Ru(10-10) with 6.5 Cl/nm² on the terrace, etch step *RuO2 + *Cl → RuO2Cl(g) (the Ru is an adatom, and takes Cl from the terrace), 0.92 nm² surface cell / RPBE//r²SCAN+rVV10 (remark: not checked against measurements; its electronic state is in doubt; r2SCAN+rVV10's magnetism here may be an artefact; the open-shell product is less sure) / ΔE_r for forming the separated products: 2.81 eV / desorption energy of the gaseous reaction product: 3.00 eV
bare Al(111), band of the umbrella of CH3 bonded to Si (3 modes per cell) at the reacting site after the step SiMe3(NMe2) → SiMe3* + NMe2*, 1.1 nm² cell / r²SCAN+rVV10 (remark: such values missed their lab check in r2SCAN+rVV10; the product may have lower forms) / intensity-weighted band centre (harmonic): 1245 cm^-1 / harmonic wavenumber with deuterium substituted for hydrogen: 977 cm^-1